First-principles data

OFR2 gives rhombohedral Sc3C2 [R-3c] a volume per atom of 15 Å3/atom.